First-principles data

H interstitial in amorphous InGaZnO$_4$ was studied in DD-PBE0 (remark: a learned potential made the glass; not checked against measurements), where its intersite standard deviation of the (+1/-1) level position (hydride centres only in the -1 state) equals 0.19 eV.

A Zn atom (neighbours O at 1.90, 2.00, 2.03 and 2.07 Å; nearest metal In at 2.90 Å) in amorphous In-Zn oxide (In:Zn = 1:1) (defect-free, quenched sample 4) was studied in DFT-r2SCAN (remark: not checked against measurements; a learned potential made the glass), where its initial-state chemical shift of the Zn 1s binding energy from its mean in the defect-free film equals 0.15 eV.

Within rev-vdW-DF2, the splitting of adsorbed HCN into adsorbed CN and one hydrogen adatom on the silicon-terminated (210) face of TiSi (axis lengths b < c < a) (remark: this method missed its lab check) is found to have a transition-state energy relative to the adsorbed reactant of 1.00 eV and a TS energy vs. gas-phase reactant of -0.82 eV.

dissociative electron attachment to gas-phase FeH(CO)$_3$ yielding Fe(CO)$_3$⁻ + H was studied in B2GP-PLYP-D3(BJ)//ωB97X-D3(BJ) (remark: not checked against measurements; a ground state's spin is unsure; spin-contaminated), where its thermochemical reaction threshold ΔE(0 K) equals 1.27 eV.

the gas-phase dissociation GeMeCl3 → GeMeCl2 + Cl was studied in r2SCAN-D4//ωB97X-D3(BJ) (remark: not checked against measurements), where its bond dissociation energy D_0 equals 3.94 eV.

LiCu$_2$Si in Fm$\bar{3}$m (r2SCAN-relaxed structure) was studied in PBEsol + Boltzmann transport with a constant mean free path (remark: the same calculation in r2SCAN missed its lab check), where its apparent charge-carrier density from the modulus of the mean Hall constant at 295 K equals 3.93 ×10²² cm⁻³ and its μ$_H$(295 K) per nm of mean free path equals 1.75 cm²/(V s).

Within binary-encounter-Bethe (BEB) theory on Hartree-Fock orbitals with an ωB97M-V threshold, gaseous RuCl2(CO)4 (name: tetracarbonyldichlororuthenium) (remark: not checked against measurements; Hartree-Fock's electronic state may differ from DFT's) is found to have an electron-impact total ionization cross section (TICS) at 70 eV of 20.4 Å², an electron-impact total ionization cross section (TICS) at 100 eV of 20.4 Å², an electron-impact total ionization cross section (TICS) at 200 eV of 17.0 Å², an electron-impact total ionization cross section (TICS) at 500 eV of 10.4 Å² and an electron-impact total ionization cross section (TICS) at 1000 eV of 6.40 Å².

Within ωB97M-V//ωB97X-D3(BJ), the gas-phase ion-pair formation e⁻ + InCl3(PMe3) → InCl2(PMe3)⁺ + Cl⁻ + e⁻ (remark: not checked against measurements) is found to have a thermochemical reaction threshold ΔE(0 K) of 6.80 eV.

Within PBE0-D3(BJ)//ωB97X-D3(BJ), the gas-phase reaction HCl + cyclo[NHSiH2NHSiH2] → NH2SiH2NHSiH2Cl (second reactant: a molecular model of a silazane ring of two Si; surface modeled: silicon nitride) (remark: not checked against measurements; a structure keeps a stray imaginary mode) is found to have a ΔH‡(298 K) relative to separated reactants on the singlet surface of 11.4 kJ/mol.

Within r2SCAN+SOC + Boltzmann transport with a constant mean free path, Zr2Ni2In in P4/mbm (r2SCAN structure) (remark: not checked against measurements) is found to have a transverse orbital magnetoresistance ratio averaged over three axes for field times mean free path of 100 T nm of 2.3 %, a transverse orbital magnetoresistance ratio averaged over three axes for field times mean free path of 1000 T nm of 47 %, an orbital LMR at B × MFP = 100 T nm (mean of three axes) of 0.76 % and an orbital LMR at B × MFP = 1000 T nm (mean of three axes) of 16 %.

gaseous In(CH2SiMe3)Cl2 (name: dichloro(trimethylsilylmethyl)indium) was studied in ωB97X-D3(BJ), where its In partial atomic charge (Hirshfeld) equals 0.59 e, its Hirshfeld charge on the trimethylsilylmethyl ligand equals -0.03 e and its Hirshfeld charge on each Cl atom equals -0.28 e.

Within r2SCAN + Boltzmann transport with electron-phonon scattering, NiAs-type CuSn (remark: this method missed its lab check on Hall coefficients for a constant mean free path) is found to have a low-field ordinary Hall constant at 295 K for a field applied along the a direction (positive if hole-like) of -0.251 ×10⁻¹⁰ m³/C, an ordinary Hall resistivity per unit field ρ$_H$/B at 295 K for weak B along c (negative for electron-like conduction) of -0.794 ×10⁻¹⁰ m³/C, an ordinary Hall effect (OHE) coefficient averaged over orientations at 295 K (weak field, negative for electrons) of -0.432 ×10⁻¹⁰ m³/C and a Hall mobility μ$_H$ limited by electron-phonon scattering (T = 295 K, from orientationally averaged quantities) of 7.4 cm²/(V s).

the gas-phase dissociative electron attachment e⁻ + PH2Et → PH2⁻ + C2H5 was studied in CCSD(T)//ωB97X-D3(BJ) (remark: not checked against measurements), where its thermochemical reaction threshold ΔE(0 K) equals 1.70 eV.

an O vacancy with added H and F near the interface of amorphous Al2O3 on amorphous InGaZnO4 (2.4 Å into the amorphous InGaZnO4 from interface 1) was studied in DFT-r2SCAN (remark: one site in one model; one charge is only metastable; the glass itself may hold the carrier; the same calculation in HSE06 missed its lab check), where its E$_t$ − E$_v$ (+2/0), a-InGaZnO$_4$ equals 2.34 eV.

A vacancy of N next to interstitial H in wurtzite AlN in P63mc (charge +2, atom: N with 5 Al at 1.92 to 2.32 Å, 4.8 Å from the defect) was studied in DFT-r2SCAN (remark: the H fills the vacancy), where its net Bader charge on N in the ground state equals -2.43 e and its Δq$_{Bader}$(N) relative to the pristine bulk equals -0.03 e.

Within DFT-r2SCAN, aluminum interstitial migration in WSi$_2$ (tungsten silicide) in I4/mmm (remark: not checked against measurements) is found to have a migration energy in the (001) plane of 1.00 eV and an upper bound on the 3D migration barrier of 3.67 eV.

Within ωB97M-V//ωB97X-D3(BJ), SbFBr⁻(g) → SbF(g) + Br⁻(g) (remark: not checked against measurements; a ground state's spin is unsure) is found to have a dissociation energy at 0 K of 1.21 eV.

CH$_3$CHCH$_2$ adsorbate on Si-terminated RhSi(011) with the MnP structure (lattice axes b < a < c) was studied in RPBE//rev-vdW-DF2 (remark: the same calculation in rev-vdW-DF2 missed its lab check), where its adsorbate binding energy (negative = attractive) equals -0.26 eV and its E$_f$ (vs. CH$_4$(g), H$_2$(g)) equals 2.78 eV.

A Zn atom (bonded to 4 O at 1.93 to 2.00 Å) in amorphous In-Ga-Zn oxide (In:Ga:Zn = 2:1:2) (defect-free, quenched sample 2) was studied in LAK on r2SCAN geometries (remark: such values missed their lab check; a learned potential made the glass), where its ⁶⁷Zn C_Q equals -8.4 MHz.

gaseous Mn(EtCp)2⁻ (singlet, anion of: bis(ethylcyclopentadienyl)manganese) was studied in ωB97M-V//ωB97X-D3(BJ), where its relative electronic energy of the quintet (singlet = 0) equals 0.58 eV.

The reaction HfCp(NMe2)3 → Hf(C5H5)(NMe2)2* + NMe2* (HfCp(NMe2)3 = (cyclopentadienyl)tris(dimethylamido)hafnium) at a full inhibitor layer of butanethiol (bound by BuSH → C4H9* + S* + ½ H2; 2.7 per nm²) on bare W(110) slab (1.48 nm² slab cell, gas phase at 10 Pa) was studied in transition-state theory on optB88-vdW//r2SCAN+rVV10 (remark: not checked against measurements; an unconfirmed saddle; the inhibitors move aside, over an unknown barrier; with estimated vibrations), where its log10 of the first-order rate constant for reaction of the adsorbed species, in s⁻¹, at 250 °C equals -9.9.

Within r2SCAN on r2SCAN+rVV10 geometries, a free-standing (011)-oriented film of polar orthorhombic HfO$_2$ (Pmn21, 5 cation layers thick) (Miller indices referred to a 3.4 × 5.1 × 3.8 Å cell, under +1.5% biaxial strain, clean surfaces) (remark: not checked against measurements) is found to have a ΔE$_{bulk}$ of the parent crystal at the same strain vs. the strain-free m-phase (P21/c) of 135.4 meV per cation and an E$_{vac}$(P+ face) − E$_{vac}$(P− face) of 0.00 eV.

An O atom (bonded to 3 In; 2.71 Å from the defect) at interstitial H (charge -1; as H on metal; nearest metals In at 1.8 Å, In at 2.2 Å, Ga at 2.6 Å, In at 2.8 Å and In at 3.4 Å) in amorphous indium gallium zinc oxide with an atomic ratio of In:Ga:Zn = 3:1:1 was studied in DFT-r2SCAN (remark: such values missed their lab check; a learned potential made the glass; usually not the lowest form at this charge; includes a lasting rearrangement of the glass), where its ¹⁷O NMR quadrupolar coupling parameter C_Q equals 3.61 MHz and its EFG asymmetry parameter η equals 0.69.

Within PBE0-D3(BJ) on r2SCAN+rVV10 geometries, one CO2 molecule in amorphous Si$_{36}$N$_{22}$C$_{28}$H$_{54}$ (SiCN:H, [H] = 39 at.%) (at one supercell's bottleneck, with a closest C–H contact of 2.02 Å and its centre 1.9 Å from the nearest atom of the empty host) (remark: not checked against measurements; the glass is a bond-switching model; for the intact gas, which may also react with the glass) is found to have an E$_{TS}$ − E$_{gas}$ for permeation (TS: highest point of the easiest path through the glass, gas: free-gas reference state) of 0.18 eV and a diffusion activation energy E$_D$ (maximum along the most favourable pathway through the glass, measured from the most stable site) of 0.49 eV.